Within ωB97M(2)//PBE0-D3(BJ), the gas-phase reaction V(OSiMe3)4 → V(OSiMe3)3 + OSiMe3 (remark: not checked against measurements) is found to have a bond-breaking enthalpy at 298 K of 421.1 kJ mol⁻¹. the gas-phase reaction RuCl → Ru + Cl was studied in CCSD(T)//PBE0-D3(BJ) (remark: not checked against measurements; spin-orbit coupling is treated only roughly; the program warned about an electronic state), where its bond-breaking enthalpy at 298 K equals 333.6 kJ mol⁻¹. the gas-phase reaction BF3(PH3) → BF3 + PH3 was studied in PBE0-D3(BJ) (remark: this method missed its lab check; a ligand is only loosely held), where its bond-breaking enthalpy at 298 K equals 11.4 kJ mol⁻¹ and its entropy of reaction, ΔS_rxn (T = 298 K, P = 1 bar) equals 108 J/(mol K). the gas-phase reaction ZnH(CF3) → Zn(CF3) + H was studied in ωB97M(2)//PBE0-D3(BJ), where its bond-breaking enthalpy at 298 K equals 333.7 kJ mol⁻¹. Within ωB97M(2)//PBE0-D3(BJ), the gas-phase reaction SeH(vinyl) → SeH + vinyl (remark: not checked against measurements) is found to have a bond-breaking enthalpy at 298 K of 311.7 kJ mol⁻¹. Within ωB97M-V//PBE0-D3(BJ), the gas-phase reaction Ti(iBu)Cl3 → TiCl3 + iBu (remark: unsure, as CCSD(T) disagrees) is found to have a bond-breaking enthalpy at 298 K of 197.8 kJ mol⁻¹, a Gibbs free energy of reaction at 298 K and 1 bar of 141 kJ mol⁻¹, a Gibbs free energy of reaction at 500 K and 1 bar of 101 kJ mol⁻¹ and a Gibbs free energy of reaction at 700 K and 1 bar of 61 kJ mol⁻¹. Within CCSD(T)//PBE0-D3(BJ), the gas-phase reaction NbMeF4 → NbF4 + Me (remark: not checked against measurements) is found to have a bond-breaking enthalpy at 298 K of 231.8 kJ mol⁻¹. Within r2SCAN-D4//PBE0-D3(BJ), the gas-phase reaction BiCl2(NH2) → BiCl2 + NH2 (remark: not checked against measurements) is found to have a bond-breaking enthalpy at 298 K of 225.0 kJ mol⁻¹. the gas-phase reaction TeH(NHMe) → TeH + NHMe was studied in ωB97M(2)//PBE0-D3(BJ) (remark: not checked against measurements; spin-orbit coupling is treated only roughly), where its bond-breaking enthalpy at 298 K equals 195.2 kJ mol⁻¹. the gas-phase reaction SnMe3(NMe2) → SnMe3 + NMe2 was studied in ωB97M(2)//PBE0-D3(BJ) (remark: not checked against measurements), where its bond-breaking enthalpy at 298 K equals 274.0 kJ mol⁻¹. Within r2SCAN-D4//PBE0-D3(BJ), the gas-phase reaction LaF3 → LaF2 + F (remark: not checked against measurements) is found to have a bond-breaking enthalpy at 298 K of 647.8 kJ mol⁻¹. Within ωB97M-V//PBE0-D3(BJ), the gas-phase reaction Zn(SiH3)Cl → Zn(SiH3) + Cl is found to have a bond-breaking enthalpy at 298 K of 451.4 kJ mol⁻¹, a Gibbs free energy of reaction at 298 K and 1 bar of 411 kJ mol⁻¹, a Gibbs free energy of reaction at 500 K and 1 bar of 382 kJ mol⁻¹ and a Gibbs free energy of reaction at 700 K and 1 bar of 353 kJ mol⁻¹. Within r2SCAN-D4//PBE0-D3(BJ), the gas-phase reaction W(iBu)Cl5 → WCl5 + iBu (remark: spin-orbit coupling is treated only roughly) is found to have a bond-breaking enthalpy at 298 K of 88.7 kJ mol⁻¹. Within PBE0-D3(BJ), the gas-phase reaction Hf(vinyl)(OMe)3 → Hf(OMe)3 + vinyl (remark: not checked against measurements) is found to have a bond-breaking enthalpy at 298 K of 343.5 kJ mol⁻¹ and an entropy of reaction, ΔS_rxn (T = 298 K, P = 1 bar) of 201 J/(mol K). Within r2SCAN-D4//PBE0-D3(BJ), the gas-phase reaction RuCpCl(CO)2 → RuCpCl(CO) + CO (remark: this method missed its lab check) is found to have a bond-breaking enthalpy at 298 K of 176.3 kJ mol⁻¹. Within ωB97M-V//PBE0-D3(BJ), the gas-phase reaction Cr(iPr-amd)3 → Cr(iPr-amd)2 + iPr-amd (iPr-amd: N,N'-diisopropylacetamidinato) (remark: not checked against measurements) is found to have a bond-breaking enthalpy at 298 K of 303.6 kJ mol⁻¹, a Gibbs free energy of reaction at 298 K and 1 bar of 227 kJ mol⁻¹, a Gibbs free energy of reaction at 500 K and 1 bar of 175 kJ mol⁻¹ and a Gibbs free energy of reaction at 700 K and 1 bar of 125 kJ mol⁻¹.